Computed values

| Formula | Space group | System | Functional | Remark | Result |
|---|---|---|---|---|---|
| Zr2InN | Cmcm | - | PET-OMAD-S (machine-learned potential) | - | arithmetic mean of the Voigt and Reuss shear moduli 69.23 GPa; polycrystalline Young's modulus (Hill) 176.0 GPa; Hill-averaged Poisson ratio 0.271; polycrystalline P-wave velocity 5.350 km/s; polycrystalline transverse sound velocity 2.997 km/s; elastic Debye temperature θ_D 388.0 K |
| TaOsSb (tantalum osmium antimonide) | - | (110)-cut slab, roughly 13 angstroms thick, using the ordered phase's crystallographic axes, outermost antimony atoms replaced by bismuth | r²SCAN | - | mean density of states in a window of roughly ±0.2 eV centred on E_F 0.178 states/eV per atom |
| FeAlF6 (iron aluminum fluoride) | P-31c, #163 | neutral interstitial Al, 48-atom supercell | r²SCAN | doubtful | calculated widest DOS gap near the Fermi level E_F 2.601 eV |
| CsSnFBr2 | P-1 | neutral Br vacancy (site 1 of 2), 30-atom cell, from the pure elements | r2SCAN+rVV10 | doubtful: it includes the strain energy of another functional's geometry | defect formation enthalpy ΔH_f 3.3 eV |
| K5AuCl4 (potassium gold chloride) | C2/m, #12 | (0 1 0)-oriented surface, film thickness 4.4 Å | HISS+SOC | - | calculated band gap 4.1 eV |
| Sc2Ni6Si (scandium nickel silicide) | C2/m, #12 | (1 1 0)-oriented surface, film thickness 8.6 Å | r²SCAN | - | mean NN distance 2.337 angstrom; slab thickness between the outermost nuclei 7.385 angstrom; smallest interatomic separation 2.199 angstrom |
| MgTlO6I | P312, #149 | (11-20)-oriented surface, film thickness 5.2 Å | optPBE-vdW | - | electron affinity χ 6.0 eV |
| CdZn2S3 (cadmium zinc sulfide) | P63mc, #186 | Al dopant on a Zn site (site 2 of 2), 1/16 substitution | vdW-DF2 | doubtful | total magnetic moment per cell 0.004 μB; maximum local spin moment 0.000 μB |
| Pd-Ag compound Pd5Ag | C2/m, #12 | - | optB86b-vdW | - | calculated band gap 0.0 eV |
| Y2PtSi3 | P6/mmm | Hf substituting for Y (next to 12 Si), 1 in 8 | GGA-PBEsol | doubtful | energy of substitution 1.3 eV |
| Y-Sc-Cu compound YScCu2 | P4/mmm, #123 | (1 1 0)-oriented surface, film thickness 7.0 Å | GGA-PBEsol | - | surface energy σ 1.3 J/m2 |
| Y-Ir-Ag compound Y3IrAg2 | P-3m1, #164 | (10-10)-oriented surface, film thickness 12.8 Å | r²SCAN | - | mean density of states in a window of roughly ±0.2 eV centred on E_F 0.707 states/eV per atom |
| InGaCrAlO6 | R3, #146 | - | r2SCAN+SOC | - | total magnetic moment per atom 0.3 μB/atom |
| Sc4BBr3Cl2 | P-1, #2 | I dopant on a Br site (site 1 of 2), 1/9 substitution | GGA-PBEsol | - | energy of substitution 0.7 eV |
| SrMgH4 (strontium magnesium hydride) | Cmc21, #36 | (0 1 0)-oriented surface, film thickness 6.6 Å | r²SCAN | - | ionisation energy 5.5 eV |
| Sn4S5Te3 | P3m1 | neutral Sn vacancy (site 1 of 4), 36-atom cell | DFT-LDA | - | mean density of states in a window of roughly ±0.4 eV centred on E_F 0.324 states/eV per atom |